Computed values

[r2SCAN+rVV10] two-dimensional NbOBr2 monolayer with the NbOI2-type lattice, at +2% strain along the metal-oxygen chain axis with the other axis held, uniform polarization reversal at fixed lattice, s is the path length over all atoms (remark: not checked against measurements): energy relative to the start at s = 0.07 Å = 5.9 meV per 8-atom cell, energy relative to the start at s = 0.13 Å = 38.5 meV per 8-atom cell, energy relative to the start at s = 0.21 Å = 76.1 meV per 8-atom cell, energy relative to the start at s = 0.3 Å = 34.4 meV per 8-atom cell, energy relative to the start at s = 0.4 Å = 15.9 meV per 8-atom cell